Calculations on Ta5NbC6 in P-6 with SevenNet-0 (machine-learned potential) (remark: without LO-TO splitting) yield a highest zone-center phonon of 746 cm-1.
Calculations on 21R-silicon carbide (under biaxial strain of +0.8% in the (0001) plane) with GGA-PBEsol yield an electron effective mass of 0.44 m_e. In the lab, unstrained SiC (α, P63mc) shows an electron mass of 0.6 m_e (averaged effective mass).
With GGA-PBE, we obtain for sodium bismuth titanate in P4/mmm a volume of 12 Å³/atom.
Calculations on Hf2TiN3 in I4/mmm (+1.5% shear strain between [110] and [001]) with GGA-PBE yield a mean distance to the nearest neighbour of 2.186 Å, a shortest distance from Hf to its first shell of neighbours of 2.142 Å and a longest distance from Hf to its first shell of neighbours of 2.327 Å.
Calculations on SbB3N4 in P-6m2 with rVV10 yield a formation energy of 1.1 eV/atom.
With GGA-PBE, we obtain for CdPbAs2 in P-4m2 (at 2 gigapascals) a lattice constant a of 4.407 Å, a lattice constant c of 6.149 Å, a density of 6.527 g/cm³, a mean distance to the nearest neighbour of 2.661 Å, a shortest distance from As to its first shell of neighbours of 2.634 Å and a longest distance from As to its first shell of neighbours of 2.742 Å.
With PET-OMat-S (machine-learned potential), we obtain for TiMoAl6 in P4/mmm a lowest optical phonon at the zone centre (negative if imaginary) of 141.9 cm⁻¹.
Calculations on Cd2SeTe in R-3m (+2.4% biaxial strain in the (0001) plane) with DFT-LDA yield a calculated band gap of 0.0 eV.